First-principles data

| Formula | Space group | Method | Result |
|---|---|---|---|
| Ba2InTeO6 | Fm-3m | r2SCAN meta-GGA | states at the Fermi level 0.10 per eV per atom |
| La16Mg3Ni4Al | R3m | r2SCAN meta-GGA | nearest neighbours (La–Ni) 2.89 Å; nearest neighbours (Mg–Mg) 3.07 Å; nearest neighbours (Mg–Al) 3.11 Å; nearest neighbours (La–Al) 3.36 Å; nearest neighbours (La–Mg) 3.49 Å |
| C11H16BrClNOPt | P-1 | r²SCAN+rVV10 | electron mass (at 3° from b) 1.6 m_e; electron mass (at 20° from c) 20 m_e; electron mass (at 16° from the normal to the bc plane) 27 m_e |
| Ta$_{2}$WRh$_{9}$ | P4/mmm | r2SCAN meta-GGA | volume 14.3 Å³/atom |
| Sc3AgS | Pnma | r2SCAN meta-GGA | plasma frequency 1.95 eV; rms Fermi velocity 2.23 ×10⁵ m/s; resistivity times mean free path 31.1 ×10⁻¹⁶ Ω m²; lowest plasma frequency 0.99 eV; highest plasma frequency 2.84 eV; resistivity times mean free path along best axis 16.1 ×10⁻¹⁶ Ω m² |
| TiNiIrPt | Pmmm | r2SCAN meta-GGA | shear modulus 139 GPa; Young's modulus 353 GPa; Poisson ratio 0.27; density 15 g/cm³; hydrostatic bulk modulus 257 GPa; universal anisotropy index 0.39 |
| MnPtHfO6 | P42nm | r²SCAN+U | elastic constant (C11) 282 GPa; elastic constant (C12) 225 GPa; elastic constant (C13) 173 GPa; elastic constant (C33) 434 GPa; elastic constant (C44) 102 GPa; elastic constant (C66) 225 GPa |
| SrCa$_{2}$WO$_{6}$ | R3 | HSE06 hybrid DFT | calculated band gap 5.09 eV |